First-principles data

Formula	Symmetry	System	Method	Remark	Result
NiCuAl3	R3m	-	SevenNet-0 (machine-learned potential)	-	lowest ω$_{opt}$(Γ) (< 0 if imaginary) 73.35 1/cm
monoclinic PbSnSe$_{3}$	#5	-	r²SCAN	-	electronic density of states near the Fermi level (within about 0.4 eV) 0.225 states/eV per atom
TaNi3	-	(0001) film, about 13 Å thick, with Co for the outermost Ni	HSE	-	calculated bandgap energy 0.0 eV
Y3Rh3In2	P63/mcm	Sn substituting for In, 1 in 8	BEEF-vdW	doubtful: it includes the strain energy of another functional's geometry	substitutional energy -0.2 eV